An O atom (bonded to 1 In and 2 Ga; to 2 Ga and 1 Zn without the defect; 2.66 Å from the defect) at interstitial H (charge +1; as a hydroxyl; nearest metals Ga at 2.4 Å, Zn at 2.4 Å, Zn at 2.6 Å, Zn at 2.9 Å and Zn at 3.2 Å) in InGaZnO4 (amorphous, quench rate = 270 K/ps) was studied in HSE06 on r2SCAN geometries (remark: such values missed their lab check; a learned potential made the glass), where its ¹⁷O NMR quadrupolar coupling parameter C_Q equals 5.14 MHz.

Within HSE06 on r2SCAN geometries, an O atom (bonded to 3 In and 1 Zn; 3.03 Å from the defect) at an O vacancy (charge 0; the missing O was bonded to 1 Ga and 2 Zn; nearest metals Ga at 1.5 Å, Zn at 1.6 Å, Zn at 1.7 Å, Zn at 3.2 Å and Ga at 3.3 Å) in amorphous indium gallium zinc oxide with an atomic ratio of In:Ga:Zn = 1:1:2 (remark: such values missed their lab check; a learned potential made the glass; the sign means little, as η is near 1) is found to have a ¹⁷O NMR quadrupolar coupling parameter C_Q of -3.48 MHz.

An O atom (bonded to 4 In; 3.86 Å from the defect) at an O vacancy holding one H (charge -1; as H on metal; the missing O was bonded to 3 In; nearest metals In at 2.1 Å, In at 2.4 Å, In at 2.5 Å, In at 3.2 Å and In at 3.6 Å) in In2O3 in the amorphous state was studied in HSE06 on r2SCAN geometries (remark: such values missed their lab check; a learned potential made the glass; it may ionize in a larger cell; metals trap two of the electrons, and in HSE06 such forms are almost never as stable as charge +1; includes a lasting rearrangement of the glass), where its ¹⁷O NMR quadrupolar coupling parameter C_Q equals 2.65 MHz.

An O atom (bonded to 2 Ga and 1 Zn; 2.83 Å from the defect) at interstitial H (charge -1; as a hydroxyl; nearest metals Ga at 2.4 Å, Zn at 2.5 Å, In at 3.1 Å, Ga at 3.4 Å and Zn at 3.7 Å) in amorphous indium gallium zinc oxide with an atomic ratio of In:Ga:Zn = 1:3:2 was studied in HSE06 on r2SCAN geometries (remark: such values missed their lab check; a learned potential made the glass; it may ionize in a larger cell; metals trap two of the electrons, and in HSE06 such forms are almost never as stable as charge +1), where its ¹⁷O NMR quadrupolar coupling parameter C_Q equals 5.34 MHz.

An O atom (bonded to 1 In, 1 Ga and 1 Zn; 3.29 Å from the defect) at an O vacancy holding one H (charge -1; as H on metal; the missing O was bonded to 2 In, 1 Ga and 1 Zn; nearest metals In at 2.1 Å, Zn at 2.1 Å, Ga at 2.1 Å, In at 2.2 Å and Zn at 3.3 Å) in amorphous indium gallium zinc oxide with an atomic ratio of In:Ga:Zn = 2:1:3 was studied in HSE06 on r2SCAN geometries (remark: such values missed their lab check; a learned potential made the glass; metals trap two of the electrons, and in HSE06 such forms are almost never as stable as charge +1; includes a lasting rearrangement of the glass), where its ¹⁷O NMR quadrupolar coupling parameter C_Q equals 5.31 MHz.

Within r2SCAN with semicore states, an O atom (bonded to 2 In and 2 Zn at 1.98 to 2.31 Å) in amorphous indium gallium zinc oxide with an atomic ratio of In:Ga:Zn = 2:1:1 (quenched structure 4, no defects) (remark: such values missed their lab check; a learned potential made the glass; the sign means little, as η is near 1) is found to have a ¹⁷O NMR quadrupolar coupling parameter C_Q of -1.34 MHz.

An O atom (bonded to 3 In and 1 Ga; 2.66 Å from the defect) at an O vacancy holding one H (charge -1; as H on metal; the missing O was bonded to 3 In and 1 Zn; nearest metals In at 2.2 Å, In at 2.2 Å, Zn at 2.3 Å, In at 2.3 Å and Ga at 3.2 Å) in amorphous In-Ga-Zn oxide (In:Ga:Zn = 4:2:3) was studied in LAK on r2SCAN geometries (remark: such values missed their lab check; a learned potential made the glass; it may ionize in a larger cell; metals trap two of the electrons, and in HSE06 such forms are almost never as stable as charge +1), where its ¹⁷O NMR quadrupolar coupling parameter C_Q equals 1.55 MHz.

An O atom (bonded to 1 In and 2 Ga; 3.19 Å from the defect) at an O vacancy holding one H (charge -1; as H on metal; the missing O was bonded to 3 In and 1 Ga; nearest metals Ga at 1.7 Å, In at 2.4 Å, In at 2.6 Å, In at 2.9 Å and In at 3.4 Å) in amorphous indium gallium zinc oxide with an atomic ratio of In:Ga:Zn = 3:1:1 was studied in HSE06 on r2SCAN geometries (remark: such values missed their lab check; a learned potential made the glass; it may ionize in a larger cell; metals trap two of the electrons, and in HSE06 such forms are almost never as stable as charge +1; includes a lasting rearrangement of the glass), where its ¹⁷O NMR quadrupolar coupling parameter C_Q equals 5.23 MHz.

Within HSE06 on r2SCAN geometries, an O atom (bonded to 3 In and 1 Ga; 2.75 Å from the defect) at an O vacancy holding two H (charge +2; as one H on metal and a hydroxyl; the missing O was bonded to 2 In, 1 Ga and 1 Zn; nearest metals In at 2.1 Å, Zn at 2.2 Å, In at 2.2 Å, Ga at 2.4 Å and Ga at 3.7 Å) in amorphous indium gallium zinc oxide with an atomic ratio of In:Ga:Zn = 10:1:1 (remark: such values missed their lab check; a learned potential made the glass; the sign means little, as η is near 1) is found to have a ¹⁷O NMR quadrupolar coupling parameter C_Q of -2.70 MHz.

Within HSE06 on r2SCAN geometries, an O atom (bonded to 2 In and 1 Ga; 3.68 Å from the defect) at interstitial H (charge +1; as a hydroxyl; nearest metals In at 2.7 Å, In at 2.7 Å, In at 2.7 Å, Ga at 3.0 Å and In at 3.3 Å) in amorphous In-Ga mixed oxide with a molar In-to-Ga ratio of 1:1 (remark: such values missed their lab check; a learned potential made the glass) is found to have a ¹⁷O NMR quadrupolar coupling parameter C_Q of 4.61 MHz.

An O atom (bonded to 4 Ga; to 3 Ga without the defect; 3.40 Å from the defect) at an O vacancy (charge +2; the missing O was bonded to 3 Ga; nearest metals Ga at 2.1 Å, Ga at 2.4 Å, Ga at 3.0 Å, Ga at 3.2 Å and Ga at 3.5 Å) in Ga2O3 in the amorphous state was studied in LAK on r2SCAN geometries (remark: such values missed their lab check; a learned potential made the glass; the structure isn't a minimum in HSE06; includes a lasting rearrangement of the glass), where its ¹⁷O NMR quadrupolar coupling parameter C_Q equals 3.60 MHz.

Within LAK on r2SCAN geometries, an O atom (bonded to 3 In and 1 Zn at 1.98 to 2.20 Å) in amorphous indium gallium zinc oxide with an atomic ratio of In:Ga:Zn = 3:1:2 (quenched structure 3, no defects) (remark: such values missed their lab check; a learned potential made the glass) is found to have a ¹⁷O NMR quadrupolar coupling parameter C_Q of 1.10 MHz.